Simulation summary

We ran r²SCAN on RbPHS$_{3}$ (C2/m) and found that its electric field gradient V$_{zz}$ at H is 0.36 ×10²¹ V/m², its (V$_{xx}$ − V$_{yy}$)/V$_{zz}$ at the H site is 0.32, its size of the H NMR quadrupolar coupling C$_{Q}$ is 0.025 MHz and its highest NQR transition frequency for H is 0.021 MHz.